Simulation summary

Crystal; Space group; Case; Method; Remark; Result
rock-salt SnSe; Fm-3m, No. 225; I on the Se site (I_Se), on 1 of 16 sublattice sites; DFT-LDA; -; computed gap between filled and empty levels 0.000 eV
Co5NiS8; F-43m, No. 216; Cu on the Ni site (Cu_Ni), on 1 of 4 sublattice sites; r2SCAN meta-GGA; -; density of states within about 0.4 eV of the Fermi level 0.572 states/eV per atom
Hf5NbFe4; P4/mmm, No. 123; (101) slab, d_slab = 6.1 Å; DFT (PBEsol); -; surface energy 2.7 J/m²
Sc5AlN6; Pmmm; neutral Sc vacancy (site 1 of 3), 48-atom cell, from the pure elements; r2SCAN meta-GGA; -; defect formation energy 10.1 eV
Ni5Cu4; I4/mmm, No. 139; -; DFT (PBEsol); -; elastic Debye temperature 441.3 K
Be2Sn2PAs3; C2; Pb substituting for Sn, 6.25% Pb; HISS; -; "computed widest gap near the Fermi level 1.592 eV; computed gap between filled and empty levels 1.592 eV"
BaSrAl4Ge4; Cmmm, No. 65; -; PET-MAD-S 1.6 (machine-learned potential); doubtful: it relaxed to a cell whose proportions differ from the given one's by over 8%; volume 23 Å³ per atom
CaLaCuTe3; P21/m, No. 11; (010) slab, d_slab = 8.6 Å; r²SCAN+rVV10; -; electron affinity 3.2 eV
Sc4N2Se3; C2/m; (010) surface, 3.7 Å film; r²SCAN+SOC; doubtful: it includes the strain energy of another functional's geometry; surface energy 0.8 J/m²
SnGe8C; Cm; Al substituting for Ge (site 4 of 8), 1 in 24; HSE06 hybrid DFT; -; substitution energy 0.4 eV
Al5P4As; Cm, No. 8; -; DFT (PBEsol); without LO-TO splitting; top optical phonon 435 cm⁻¹
Pb7S5SeTe; Cm, No. 8; -; TM; -; "computed widest gap near the Fermi level 0.475 eV; computed gap between filled and empty levels 0.475 eV"
MnFe3; P63/mmc; Cr substituting for Fe, 1 in 18; DFT (PBEsol); doubtful: the cells may be in different spin or electronic states, so their differences needn't come from the stated change; "density of states within about 0.4 eV of the Fermi level 1.130 states/eV per atom; spin polarisation near the Fermi level -4.47 %; net spin moment of the cell 1.411 μB; largest spin moment on one atom 0.588 μB"
Al2AsSb; R-3m; Bi substituting for Sb, 1 in 13; HSE06 hybrid DFT; -; substitution energy 0.3 eV
CrMoCN; P-3m1, No. 164; -; r2SCAN meta-GGA; -; density of states within about 0.2 eV of the Fermi level 0.384 states/eV per atom
LaZnRhGe2; I-4m2, No. 119; -; DFT (PBEsol); -; energy of formation -0.7 eV per atom